Computed values

Be2Zn2SeS3 in Cm by r²SCAN+D3(BJ)-ATM (remark: doubtful: it includes the strain energy of another functional's geometry) -> energy relative to the composition-weighted average of BeZnSe2 and BeZnS2 in their Cm forms 5.143 meV/atom